BCl3 adsorbed on bare bixbyite Y2O3(111), coverage 0.52 per nm², intact by r2SCAN+rVV10 (remark: at best metastable, as a reacted form is lower in r2SCAN+rVV10) => shortest bond from adsorbate Cl to surface Y 2.76 Å, shortest bond from adsorbate B to surface O 1.37 Å, largest change in B-Cl bond length on adsorption 0.293 Å